tetragonal Ba$_{2}$TiNbO$_{6}$ in P4/mmm / DFT-PBEsol / volume 13 Å³/atom
hexagonal TaWSe$_{4}$ in P-6m2 / LDA+SOC / density of states within about 0.2 eV of the Fermi level 0.415 states/eV per atom
trigonal Ca$_{2}$Bi$_{2}$Se$_{5}$ in P-3m1 / r²SCAN+rVV10 / hole mass (harmonic mean over directions) 0.399 m_e
hexagonal ordered FeSe$_{0.5}$Te$_{0.5}$ in P-6m2, -3% uniaxial strain parallel to [1-100] / DFT-PBEsol / density of states within about 0.2 eV of the Fermi level 0.975 states/eV per atom / spin polarisation near the Fermi level -16.68 % / largest spin moment on one atom 1.577 μB / energy relative to the unstrained cell 5.310 meV/atom / uniaxial stress, positive in tension -3.469 GPa